formula  theory  remark  result
Mo–CH2CHCCH2 bond cleavage in adsorbed Mo(CH2CHCCH2), giving Mo* + CH2CHCCH2*, on Mo(110)  harmonic transition-state theory on r²SCAN+rVV10//rev-vdW-DF2  the same calculation in rev-vdW-DF2 missed its lab check on barriers; a bond is so stretched that an adsorbate may be little more than its pieces  log10 kf(200 °C) in s⁻¹ 9.5; log10 kf(300 °C) in s⁻¹ 10.0; log10 kf(400 °C) in s⁻¹ 10.3
conversion of adsorbed CH3CH and adsorbed oxygen into adsorbed CH3C and adsorbed OH on Ru(10-11)  harmonic transition-state theory on rev-vdW-DF2  this method missed its lab check on barriers  lg(kf/s⁻¹) at 200 °C, site-normalised, unit coverages 4.4; lg(kf/s⁻¹) at 300 °C, site-normalised, unit coverages 6.0; lg(kf/s⁻¹) at 400 °C, site-normalised, unit coverages 7.2; lg(k_rev/s⁻¹) at 300 °C, site-normalised, unit coverages 2.8
reaction Ir(Cp)* + O* → Ir(cyclo[CCHCHCHCH])* + OH* on Ir(211)  harmonic transition-state theory on optB88-vdW//rev-vdW-DF2  the same calculation in rev-vdW-DF2 missed its lab check on barriers  lg(kf/s⁻¹) at 200 °C, site-normalised, unit coverages 1.0; lg(kf/s⁻¹) at 300 °C, site-normalised, unit coverages 3.1; lg(kf/s⁻¹) at 400 °C, site-normalised, unit coverages 4.6; lg(k_rev/s⁻¹) at 300 °C, site-normalised, unit coverages 4.7
H transfer to the surface, SiH3OC(CH3)(CHC(CH3)(O))* → SiH2OC(CH3)(CHC(CH3)(O))* + H*, on Rh(111)  harmonic transition-state theory on r²SCAN+rVV10//rev-vdW-DF2  the same calculation in rev-vdW-DF2 missed its lab check on barriers; a lower, chelated state may have been missed; the path may rise further; the barrier may be far too high, as the path may not begin at the reactant's lowest pose; it probably has a faster way to split; only an estimate, as no saddle converged; the slab's lower magnetic state isn't used; a reactant or product has no intact minimum; further bonds break past the saddle  log10 kf(200 °C) in s⁻¹ 0.3; log10 kf(300 °C) in s⁻¹ 2.7; log10 kf(400 °C) in s⁻¹ 4.4
dissociation of adsorbed SiBr2Cl2 into SiBr2Cl* and Cl* on Si-terminated C54 TiSi2(111)  harmonic transition-state theory on optB88-vdW//rev-vdW-DF2  the same calculation in rev-vdW-DF2 missed its lab check on barriers  log10 kf(200 °C) in s⁻¹ 6.6; log10 kf(300 °C) in s⁻¹ 7.7; log10 kf(400 °C) in s⁻¹ 8.4; lg(k_rev/s⁻¹) at 300 °C, site-normalised, unit coverages 0.7; base-10 logarithm of the reactive sticking coefficient at 300 °C -4.8